Calculated properties

* 180° (110) wall between ferroelectric domains of Pca21 orthorhombic Hf0.75Zr0.25O2, a twin that exchanges a and b, by the operation (b,-a,-c), cations ordered with one Zr in each 12-atom cell: r²SCAN+rVV10 (remark: not checked against measurements) change in polarization across the wall (with oxygen staying in its cation tetrahedron) 108.0 μC/cm², expansion across the wall 7 pm